First-principles data

Within WC, CsNa2VO4 (I-42m) (remark: doubtful) is found to have a hole conductivity effective mass (directional harmonic mean) of 2.111 m_e. Ti2Co (Fd-3m) was studied in SevenNet-l3i5 (machine-learned potential), where its average volume per atom equals 14.7 Å^3/atom.